Crystal, Space group, System, Functional, Tensile surface stress averaged over directions [N/m]
SrLaRh4 (100), "F-43m, no. 216", "top layer a half layer of Sr, then 2 Rh", DFT (r2SCAN), 2.0
triclinic CoV2O6 (010), -, "top layer O (out of 3 O), then 2 O (out of 3 O) and V", r2SCAN+U, -0.4